Simulation summary

tetragonal AuAlSn [P4/nmm]; r²SCAN; electronic density of states N(EF) with SO coupling 0.32 per eV per atom
tetragonal Zr₂Pd₂AgAuIn₂ [P4̄m2]; r²SCAN; electronic density of states N(EF) with SO coupling 0.40 per eV per atom
monoclinic Ta₄Nb₂Ge₃C₃ [C2/c]; r²SCAN; electronic density of states N(EF) with SO coupling 0.31 per eV per atom
orthorhombic Mn₂Pt₅Sn [Pbam]; r²SCAN; electronic density of states N(EF) with SO coupling 0.18 per eV per atom
tetragonal TbCuSb₂ [P4/nmm]; r²SCAN; electronic density of states N(EF) with SO coupling 0.31 per eV per atom
orthorhombic YTe₅ [Cmcm]; r2SCAN+rVV10; electronic density of states N(EF) with SO coupling 0.29 per eV per atom
monoclinic La₄AsTe₂S [P2/m]; r2SCAN+rVV10; electronic density of states N(EF) with SO coupling 0.44 per eV per atom
tetragonal Au₂ZnAl [P4mm]; r²SCAN; electronic density of states N(EF) with SO coupling 0.25 per eV per atom
tetragonal Ti₃IrPd₂ [P4/mmm]; r²SCAN; electronic density of states N(EF) with SO coupling 0.91 per eV per atom
rhombohedral Sc₃Ni₈Sb [R3m]; r²SCAN; electronic density of states N(EF) with SO coupling 0.77 per eV per atom
orthorhombic Pd₄AuAl [Cmmm]; r²SCAN; electronic density of states N(EF) with SO coupling 0.35 per eV per atom
monoclinic Ba₃Au₂Ge₄ [C2/m]; r²SCAN; electronic density of states N(EF) with SO coupling 0.55 per eV per atom